Calculated properties

DFT (PBEsol) gives N substituting for O in Zr3NbO (R-3m) (1 in 7) an energy of substitution of 1.54 eV.

HSE06+D3(BJ) predicts that monoclinic niobium selenide NbSe₂ (#8) has an electronic density of states near the Fermi level (within about 0.4 eV) of 0.596 states/eV per atom.

DFT (PBEsol) gives Ba2YS3 (P-3m1) a C33 of 105.4 GPa, a C44 of 51.26 GPa, a Poisson's ratio from the Hill-averaged bulk and shear moduli of 0.261, an aggregate compressional wave velocity V_P of 4.787 km/s, a v_t (polycrystal) of 2.723 km/s and a θ_D from elastic constants of 300.8 K.

HSE06+D3(BJ) gives a sheet of HfNb2Te6 (C2/m) (2 layers) a calculated band gap E_g of 0.00 eV.

DFT (r2SCAN) gives a molybdenum atom occupying a silver lattice site in tetragonal silver aluminum telluride AgAlTe₂ (#122) (1 in 8) a unit-cell parameter a of 6.391 Å, a lattice parameter c of 12.10 Å, an avg. dopant–NN distance (4 neighbors) of 2.838 Å and a change in cell volume per atom of 0.458 %.

DFT (PBEsol) predicts that the (1 1 0) surface plane of orthorhombic zirconium gold boride Zr₂AuB₂ (#65) (6.1 Å film) has an electronic density of states near the Fermi level (within about 0.2 eV) of 0.684 states/eV per atom.

HSEsol predicts that the (112̄0) surface plane of rhombohedral manganese mercury telluride MnHgTe₂ (#166) (5.7 Å film) has a largest on-site spin moment of 4.242 μ_B.

r²SCAN+SOC predicts that the (112̄0) surface plane of hexagonal InTi₄GeC₂ (#187) (7.7 Å film) has an electronic density of states near the Fermi level (within about 0.2 eV) of 0.555 states/eV per atom.

hybrid DFT (HSE06) predicts that a magnesium atom occupying a titanium lattice site in cubic TiC (1 in 27) has an electronic density of states near the Fermi level (within about 0.4 eV) of 0.144 states/eV per atom.

hybrid DFT (HSE06) gives the (0 1 0) surface plane of orthorhombic beryllium cadmium selenide BeCdSe₂ (#26) (7.0 Å film) a calculated band gap E_g of 2.84 eV.

hybrid DFT (HSE06) predicts that a neutral missing titanium atom (site 1 of 2) in monoclinic Ti₂HfSiO₈ (#3) (24-atom cell) has a calculated ε(lowest unoccupied) − ε(highest occupied) of 1.392 eV, a net spin magnetic moment per cell of 4 μ_B and a largest on-site spin moment of 0.722 μ_B.

r²SCAN+SOC predicts that trigonal Ca₃Mg₄Y₂ intermetallic (#164) (remark: doubtful: it includes the strain energy of another functional's geometry) has a ΔE_f of -0.03 eV per atom.

EAM (force field) gives monoclinic Co₂Pt₄CuAl intermetallic (#8) (remark: without LO-TO splitting) a highest Γ-point phonon frequency of 311 cm^-1.

DFT (PBEsol) gives the (1 0 0) surface plane of tetragonal Ta₂RuPt intermetallic (#139) (8.1 Å film) an electronic density of states near the Fermi level (within about 0.2 eV) of 1.038 states/eV per atom.

hybrid DFT (HSE06) predicts that a neutral P-on-As antisite in In4P3As (P3m1) (32-atom cell, from the pure elements) (remark: doubtful: it includes the strain energy of another functional's geometry) has an E_f of 0.06 eV.

r²SCAN+SOC gives a molybdenum atom occupying a niobium lattice site in tetragonal NbIr intermetallic (#123) (1 in 16) an energy of substitution of 0.26 eV.

SCAN+rVV10 predicts that the (1 0 0) surface plane of orthorhombic CrAsTe (#29) (12.6 Å film) has a largest on-site spin moment of 3.340 μ_B.

DFT (r2SCAN) gives a neutral H interstitial in KInW2O8 (P-3m1) (36-atom cell, from the pure elements) (remark: doubtful: the cell isn't fully relaxed) an E_f of 1.59 eV.

HSE12 predicts that a palladium atom occupying a tin lattice site in hexagonal Ti₂Sn intermetallic (#194) (8.33% Pd) has an electronic density of states near the Fermi level (within about 0.4 eV) of 0.443 states/eV per atom.

DFT (PBEsol) predicts that monoclinic Sr₆Se₂Te₃S (#8) (remark: doubtful: it relaxed to a cell whose proportions differ from the given one's by over 8%) has a ΔE_f of -1.90 eV per atom.

DFT (r2SCAN) predicts that a carbon atom occupying a phosphorus lattice site in tetragonal Al₃Ga₃N₄P₂ (#115) (1 in 8) has an energy of substitution of 0.64 eV.

BLYP predicts that the (1 1 0) surface plane of β-PtO₂ (#58) (9.5 Å film) (remark: doubtful: it includes the strain energy of another functional's geometry) has a γ_surf of 0.98 J/m².

hybrid DFT (HSE06) predicts that a scandium atom occupying a zirconium lattice site in hexagonal ZrCu₂Sn intermetallic (#194) (1 in 8) has an electronic density of states near the Fermi level (within about 0.4 eV) of 0.142 states/eV per atom.

DFT (r2SCAN) predicts that the (1 0 1) surface plane of tetragonal MgMo₄Ir₅ intermetallic (#123) (11.0 Å film) has a calculated band gap E_g of 0.00 eV.